Calculated properties

Calculations on an S vacancy near the interface of amorphous HfO2 on monolayer MoS2 (1.5 Å into the monolayer MoS2 from interface 2, total charge 0, reaction: the S vacancy + H2 → 2 H on its cations) with RPBE + transition-state theory with a kT/h prefactor (remark: one path at one site in one model; not checked against measurements) yield an order of magnitude, log10(k/s⁻¹), of the forward rate with zero-point vibrational energy correction at 125 °C of 6.3, an order of magnitude, log10(k/s⁻¹), of the forward rate with zero-point vibrational energy correction at 400 °C of 9.2, a decadic logarithm of the ZPVE-corrected rate constant of the reverse reaction in s⁻¹ at 125 °C of 2.9 and a decadic logarithm of the ZPVE-corrected rate constant of the reverse reaction in s⁻¹ at 400 °C of 7.2.
With G0W0@ωB97X-D3(BJ)//ωB97X-D3(BJ), we obtain for gaseous WO2F (name: fluorodioxotungsten) (remark: not checked against measurements) a vertical ionization energy from occupied level 1 (counted from the HOMO, degenerate levels as one) of 10.3 eV, a vertical ionization energy from occupied level 2 (counted from the HOMO, degenerate levels as one) of 12.0 eV, a vertical ionization energy from occupied level 3 (counted from the HOMO, degenerate levels as one) of 13.0 eV, a vertical ionization energy from occupied level 4 (counted from the HOMO, degenerate levels as one) of 13.3 eV, a vertical ionization energy from occupied level 5 (counted from the HOMO, degenerate levels as one) of 13.9 eV and a vertical ionization energy from occupied level 6 (counted from the HOMO, degenerate levels as one) of 14.3 eV.
Calculations on bilayer MoSSe along the AbA BcB → AbA CaC sliding path (bottom layer S-Mo-Se, top layer Se-Mo-S, read upward) (at +2% biaxial strain, sites lettered from the bottom, anions in capitals) with LDA (remark: not checked against measurements) yield a shear domain wall energy (Frenkel-Kontorova model) of 0.987 eV/nm, a γDW (tensile, Frenkel-Kontorova) of 1.588 eV/nm and a domain wall (DW) width (tensile type, Frenkel-Kontorova estimate) of 5.42 nm.
Calculations on Nb5B6 (Cmmm, orthorhombic) (with the a axis shorter than b) with r2SCAN (remark: not checked against measurements) yield a SF,open/SF,total of 72 % and a contribution of closed electron sheets to the total Fermi surface area of 28 %.
Calculations on Rh(acac)(CO)2* → Rh(CO)2* + acac* on Rh(111) with 7.6 CO nm⁻² preadsorbed (1.57 nm² cell, acac: acetylacetonate) with harmonic transition-state theory on optB88-vdW//rev-vdW-DF2 (remark: the same calculation in rev-vdW-DF2 missed its lab check on clean surfaces' barriers; the barrier may be far too high, as the path may not begin at the reactant's lowest pose; the barrier may be far too high, as the top wasn't joined to the reactant; no saddle, as the path falls straight to the products; may be too fast, as any rise to the separated fragments isn't counted) yield a decadic logarithm of the forward rate coefficient in s⁻¹ at 200 °C of -3.6, a decadic logarithm of the forward rate coefficient in s⁻¹ at 300 °C of -1.0, a decadic logarithm of the forward rate coefficient in s⁻¹ at 400 °C of 0.9 and a log10(reaction probability per collision from the gas) at 300 °C, site blocking by the layer ignored of 0.0.
Calculations on the reaction SiH4* → SiH3* + H* on Si-terminated NiSi2(111) precovered with 5.2 CH2CHCH2 per nm² (1.15 nm² cell) with RPBE//rev-vdW-DF2 (remark: not checked against measurements; the surface itself rearranges; the layer has a lower arrangement that the search missed; the search may have missed a lower arrangement of the layer) yield an energy of reaction with all species adsorbed separately of 0.09 eV.
With RPBE//r2SCAN+rVV10, we obtain for the ligand transfer F* + Sn(acac)2 → acac* + SnF(acac), which hands acac to a top Al atom (originally bonded to 2 O and 2 F) on fluorinated α-Al2O3(0001) with 10.2 F/nm² (1.37 nm² cell) (remark: not checked against measurements; the starting site has a lower form) an energy of the most strongly bound state found relative to the separated reactants of -1.52 eV and a ΔE from the most strongly bound state found to the isolated products of 0.53 eV.
Calculations on Zn2SnO4 (P4122) with 12.5% W substitution for Sn (1.5×10²¹ cm⁻³) (periodic array of neutral dopants, at the undoped r2SCAN lattice, no spin-orbit coupling) with r2SCAN (remark: not checked against measurements; dopant states pin the Fermi level, so the carrier count is an estimate) yield a mean energy of the lowest W d resonance in the majority spin channel of the conduction band relative to the VBM of 2.55 eV, an Ed,min − EV for the lowest majority-spin W d level in the conduction band of 2.37 eV, an E_top − E_VBM of the lowest majority-spin W d resonance in the conduction band of 2.73 eV, an occupancy f of the lowest W-d level in the CB (majority spin) of 91 % and a share on W of the lowest majority-spin W d level in the conduction band of 72 %.
With r2SCAN, we obtain for cleavage along the (111) plane of BN (boron nitride) (F-43m, cubic) (cut between atomic planes 1.56 Å apart, with B outermost on one side and N on the other) (remark: may depend on the slab's thickness) a maximum local magnetic moment at large rigid separation of 0.51 μ_B.
Calculations on layered hexagonal (held flat) AlN with Mg on 25% of the cation sites and Zr on 25% of the cation sites, with the dopants filling adjacent basal planes in turn (stress-free, Al24Mg12Zr12N48 cell) with PBEsol (remark: not checked against measurements) yield an a of 3.550 Å and a c-axis lattice parameter of 4.261 Å.
With harmonic transition-state theory on rev-vdW-DF2, we obtain for the reaction Co(tmeda)Cl2* → Co(tmeda)Cl* + Cl* on Si-terminated CoSi2(111) precovered with 6.1 Co per nm² (1.49 nm² cell, tmeda: tetramethylethylenediamine) (remark: this method missed its lab check on clean surfaces' barriers; the saddle has no imaginary mode on a rigid slab; may be too fast, as any rise to the separated fragments isn't counted) a log10 of the reaction probability per incident gas molecule at 300 °C of 0.0.
With r2SCAN ΔSCF, we obtain for a W atom (bonded to 1 H at 1.85 Å, 2 O at 2.14 to 2.18 Å and 6 W at 2.70 to 3.29 Å; bonded to the added H; in the electrode's outer plane) at interstitial H (1.2 Å outside the electrode's outer plane) in a stack of amorphous HfO2 between W(110) electrodes with 6.2 more O per nm² (remark: atoms' shifts narrowly missed their lab check; one small model of the interface; the stack has a lower, rebuilt form) a W 4f7/2 CEBE (zero at EF, scale calibrated to one measured line) of 31.54 eV and a W 4f binding energy shift with respect to the average peak position within the electrode without the defect of 0.46 eV.
With PBEsol ΔSCF on HSE06 geometries, we obtain for an N atom (bonded to 4 Si at 1.80 to 2.03 Å; 2.0 Å from the defect's centre; 5.5 Å into the amorphous Si3N4 from the other interface) at a Si dangling bond (backed by three N) (charge +1; 6.4 Å into the amorphous Si3N4 from the interface) in a stack of structural model 2 of the SiO2 film on Si3N4 (remark: atoms' shifts narrowly missed their lab check; one small model of the interface) a N 1s chemical shift relative to the same atom in the absence of the defect of 1.55 eV, a N 1s ΔBE, initial-state part (with defect minus without, same atom) of 1.75 eV and a screening part of the defect-induced N 1s core-level shift (same atom, with vs. without the defect) of -0.20 eV.
Calculations on loss of one H atom from adsorbed CH2CHCC to the surface, forming CHCHCC* and H*, on Al-terminated Ni2Al3(10-11) with optB88-vdW//rev-vdW-DF2 (remark: not checked against measurements) yield an energy of reaction with all species adsorbed separately of 0.20 eV.
With r2SCAN, we obtain for an O atom (neighbours Ga at 1.84 Å (which has 4 O), Ga at 1.91 Å (5 O), In at 2.37 Å (5 O), In at 2.39 Å (6 O); 3.91 Å from the defect) at an O vacancy holding one H (charge -1; as H on metal; the missing O was bonded to 2 In, 1 Ga and 1 Zn; nearest metals In at 1.7 Å, Zn at 2.2 Å, Ga at 2.3 Å, In at 3.1 Å and Ga at 3.4 Å) in amorphous indium gallium zinc oxide with an atomic ratio of In:Ga:Zn = 2:3:1 (remark: such values missed their lab check; a learned potential made the glass; it may ionize in a larger cell; metals trap two of the electrons, and in HSE06 such forms are almost never as stable as charge +1) a ¹⁷O QCC (C_Q) of 2.59 MHz and a quadrupolar asymmetry of 0.45.
Calculations on a Ga atom (bonded to 5 O; 3.42 Å from the defect) at an O vacancy holding one H (charge -1; as H on metal; the missing O was bonded to 3 Ga; nearest metals Ga at 1.7 Å, Ga at 1.8 Å, Ga at 2.2 Å, In at 3.2 Å and Ga at 3.4 Å) in amorphous In-Ga-O with In:Ga = 1:5 with HSE06 on r2SCAN geometries (remark: such values missed their lab check; a learned potential made the glass; metals trap two of the electrons, and in HSE06 such forms are almost never as stable as charge +1) yield a ⁷¹Ga quadrupole coupling constant (C_Q) of -19.1 MHz.